| Formula | Space group | Theory | Result |
|---|---|---|---|
| Mg₂V₂O₇ (magnesium pyrovanadate) | P1̄, triclinic | DFT (r2SCAN) | self-trapped electron level depth 1.76 eV; EST (electron) 0.82 eV; V-site electron polaron level below the conduction band edge 1.76 eV |
| Pb2MgWO6 | Pnma | DFT (r2SCAN) | self-trapped electron level depth 1.25 eV; EST (electron) 0.44 eV; W-site electron polaron level below the conduction band edge 1.25 eV |
| V₂O₃(SeO₄)₂ | C2/c, monoclinic | DFT (r2SCAN) | self-trapped electron level depth 1.20 eV; EST (electron) 0.49 eV; V-site electron polaron level below the conduction band edge 1.20 eV |
| KSmMo₂O₈ | I4̄, tetragonal | DFT (r2SCAN) | self-trapped electron level depth 1.59 eV; EST (electron) 0.67 eV; Mo-site electron polaron level below the conduction band edge 1.59 eV |
| Hg₂Mo₂O₇ | P2/c, monoclinic | DFT (r2SCAN) | self-trapped electron level depth 1.01 eV; EST (electron) 0.33 eV; Mo-site electron polaron level below the conduction band edge 1.01 eV |